Within DFT (r2SCAN), Nb on In's site in bixbyite In2O3 (Ia-3) (charge +2, on the In site with 6 O at 2.13 to 2.23 Å) (remark: such values missed their lab check, which had only other elements) is found to have an initial-state In 3d core-level binding energy shift relative to the pristine crystal, averaged over 4 atoms at 3.4 Å from the defect center (lower value of 2 inequivalent site types at that distance) of 0.76 eV, a mean In 3d BE shift vs. defect-free bulk in the initial-state approximation (2 atoms 3.4 Å from the defect centre, higher-valued of 2 groups at this distance) of 0.85 eV and an In 3d XPS binding energy shift from the pristine host (initial-state approximation, one atom 3.8 Å away from the defect center) of 0.68 eV.